Calculated properties

| Compound | Symmetry | Case | Theory | Remark | Result |
|---|---|---|---|---|---|
| Ni2KSe2 | I4/mmm | neutral antisite Ni on the Se sublattice (Ni_Se), 25-atom supercell | PBEsol | doubtful: the average over energy may be far from the value at the Fermi level itself, and can even change the other way | density of states within about 0.4 eV of the Fermi level 1.047 states/eV per atom |
| Mo2SSe3 | P3m1 | Nb substituting for Mo (next to 6 Se), 25% Nb | PBE+D3(BJ) | doubtful | net spin moment of the cell 0.301 μB; largest spin moment on one atom 0.161 μB |